Calculated properties

Crystal  System  Theory  Remark  Result
aqueous cleavage of the Si-O bond of Si-OH at a bridgehead of the cage Si(OSiH2O)3SiH (a cluster model of SiO2) by H3PO4  3 extra explicit H2O, [etchant] = 1 M, associative pathway  ωB97M-V/SMD//B3LYP-D4  this method missed its lab check  Gibbs energy barrier at 25 °C (largest rise from the reactants or any minimum reached first) 63.2 kJ/mol; log10 of the Eyring rate per bond in s⁻¹ (25 °C, 1 mol/L of etchant) 1.7; log10 of the second-order Eyring rate constant per bond in L mol⁻¹ s⁻¹ (25 °C, dilute limit) 1.7
CH<sub>3</sub>CH(CH<sub>3</sub>)OH* → CH<sub>3</sub>CH(CH<sub>2</sub>)OH* + H* on Ru(0001) precovered with 2.9 PF<sub>3</sub>/nm²  slab area 1.02 × 10⁻¹⁴ cm² per cell  harmonic transition-state theory on optB88-vdW//rev-vdW-DF2  the same calculation in rev-vdW-DF2 missed its lab check on clean surfaces' barriers; any barrier to entering the layer is left out; may be too fast, as any rise to the separated fragments isn't counted  log10 of the reaction probability per collision from the gas (300 °C, if the layer doesn't block it) -0.1
an O vacancy near the interface of SiO2 on relaxed Si0.25Ge0.75(001)  1.4 Å into the amorphous SiO2 from interface 1, total charge 0, reaction: Si-Si + H2 → Si-H + H-Si  HSE06  one path at one site in one model; the reactants have a lower arrangement; the products have a lower arrangement; not checked against measurements  reaction energy (final less initial state) 0.78 eV
gaseous Sb(SiMe3)2  name: bis(trimethylsilyl)antimony  binary-encounter-Bethe (BEB) theory on G0W0 levels//ωB97X-D3(BJ)  not checked against measurements  electron-impact ionization rate coefficient (Maxwellian electrons, kT = 2 eV) 1.7e-15 m³/s; electron-impact ionization rate coefficient (Maxwellian electrons, kT = 3 eV) 1.1e-14 m³/s; electron-impact ionization rate coefficient (Maxwellian electrons, kT = 5 eV) 5.8e-14 m³/s; electron-impact ionization rate coefficient (Maxwellian electrons, kT = 10 eV) 2.6e-13 m³/s
bilayer of GaSe-type Ga2SSe (S-Ga-Ga-Se from the bottom) on HfS2 in AbC AccA stacking  stacking listed bottom to top, anions in uppercase, layers strained to a common in-plane lattice constant  optB86b-vdW  not checked against measurements  valence band maximum relative to the vacuum above -5.988 eV; conduction band minimum relative to the vacuum above -5.012 eV
MoI* → Mo* + I* on Si-terminated Mo<sub>3</sub>Si(110) with 11.8 Si/nm² preadsorbed  slab area 1.35 × 10⁻¹⁴ cm² per cell  rev-vdW-DF2  this method missed its lab check on clean surfaces' barriers; the surface itself rearranges; the barrier may be too high, as the path starts above the reactants' lowest state  activation barrier from the adsorbed reactant 0.63 eV; reverse activation barrier from the separately adsorbed products 0.31 eV
Sn monomer at an A step (square microfacet) on Rh(111)  -  RPBE  -  energy at the step's foot relative to the terrace -0.839 eV
CsCl-type RuAl Σ3 (111)[1-10] symmetric tilt boundary with Zn replacing Ru  areal solute density 6.49 atoms/nm²  r2SCAN  -  shortest Zn-Ru distance 2.46 Å; shortest Zn-Al distance 2.60 Å; Bader charge of the Zn solute -0.45 e; expansion normal to the boundary, relative to the clean one 0.13 Å